First-principles data

| Formula | Space group | System | Theory | Remark | Result |
|---|---|---|---|---|---|
| Hf₂NbSe₂Te₄ | P3m1 | - | r2SCAN+D3(BJ) | - | lattice constant a 3.786 angstrom; length of lattice vector c 19.84 angstrom; theoretical density 7.537 g/cc; average nearest-neighbor distance ⟨d_NN⟩ 2.778 angstrom |
| Mg₃Y₃Au₂Cu | P6̄2m | -1.2% biaxial strain parallel to (112̄0) | PET-OMat-S (machine-learned potential) | - | volume per atom 22.2 A^3/atom |
| C₂₈H₃₀O₂S₂ | P1̄ | P = 2 GPa | SCC-DFTB+LJ (tight binding) | doubtful | directionally averaged hole effective mass (harmonic mean) 4.844 m_e |
| C₄H₉P₇ | P2₁/m | - | r2SCAN+D3(BJ) | doubtful: it includes the strain energy of another functional's geometry | enthalpy of formation 0.19 eV atom⁻¹ |
| Mg₂CdS₂Te | Cmc2₁ | +4.5% biaxial strain parallel to (001) | r2SCANh | - | calculated min. direct gap 3.005 eV |
| Pb3Nb2HfO9 | P-3m1 | - | WC | - | electronic density of states near the Fermi level (within about 0.4 eV) 0.345 states/eV per atom |
| Co₄Ni₃Cu | P2/m | ε_[010] = +2%, uniaxial | PBEsol | - | electronic density of states near the Fermi level (within about 0.2 eV) 1.102 states/eV per atom; spin polarization ratio near the Fermi energy -70.75 %; largest local magnetic moment (spin contribution) 1.686 Bohr magnetons; total energy per atom referenced to zero strain 3.937 meV/atom; σ (uniaxial, tension positive) 5.655 GPa |
| Na₂ZnSiSe₄ | I4̄ | - | HSE06 | - | calculated min. direct gap 3.328 eV; directionally averaged hole effective mass (harmonic mean) 0.579 m_e |